Calculated properties

- La2NiPd (space group No. 11): r2SCAN nearest-neighbour bond length d(Ni–Pd) 2.89 Å, nearest-neighbour bond length d(La–Ni) 3.00 Å
- Th2Au (space group No. 140): r2SCAN shortest Au–Au bond length 3.02 Å, nearest-neighbour bond length d(Th–Au) 3.19 Å